At the rev-vdW-DF2 level, O2 adsorbed on Ru(0001) precovered with 0.6 cymene per nm² (1.59 nm² cell, cymene: p-cymene) (remark: an adsorbed state may be short-lived) shows a shortest bond from adsorbate O to surface Ru of 1.96 Å and a O-O bond length within the adsorbate of 1.43 Å.